DFT results

CaLa3Pt2Si2 (P-1)
functional: DFT (PBEsol)
energy of formation: -0.9 eV per atom